First-principles data

[transition-state theory on r2SCAN+rVV10] clean (110) surface of tungsten, reaction HfI4 → HfI4* (between the inhibitors) at a full inhibitor layer of (dimethylamino)trimethylsilane (bound by SiMe3(NMe2) → SiC5H14N* + ½ H2; 2.0 per nm²), 1.48 nm² cell, gas at 10 Pa (remark: not checked against measurements; from a constrained structure, not a true saddle; other bonds change too; the inhibitors move aside, over an unknown barrier; the top may be a constrained point on the way into the layer; with estimated vibrations): log10(r_net / s⁻¹) per site at 150 °C, competing reactions neglected = 1.8, log10(r_net / s⁻¹) per site at 250 °C, competing reactions neglected = 1.3, log10(r_net / s⁻¹) per site at 350 °C, competing reactions neglected = 1.0
[transition-state theory on HSE06-D3(BJ)//r2SCAN+rVV10] amorphous SiO2 with 4.1 OH per nm², reaction O-H* + HfCl4 → O-HfCl3* + HCl, 1.45 nm² cell, gas at 10 Pa (remark: r2SCAN+rVV10 missed its lab check on sticking probabilities; one patch of a glass that a learned potential made; the slab has a lower form): log10(r_net / s⁻¹) per site at 150 °C, competing reactions neglected = 4.2, log10(r_net / s⁻¹) per site at 250 °C, competing reactions neglected = 4.1, log10(r_net / s⁻¹) per site at 350 °C, competing reactions neglected = 4.0, log10(r_net / s⁻¹) per site at 450 °C, competing reactions neglected = 3.9